DFT results

BaFe2TiO6 (R-3c)
functional: PBE+U
net magnetic moment: 0.00 μB/atom